Simulation summary

crystal; space group; method; result
Ba3Sr3Ag4; #38; r²SCAN; incompressibility 22 GPa
LaCuMgFeO6; Pc; r²SCAN+U; formation enthalpy -2.06 eV atom⁻¹
Li4Y3UTe8; #166; r²SCAN+rVV10; energy offset ΔE to the next same-spin valence band 0.00 eV
GdYO2; #166; r²SCAN; "2p-projected electron count per O site in the occupied bands 4.9; normalized first moment of the occupied O 2p projected density of states about E_F -5.12 eV"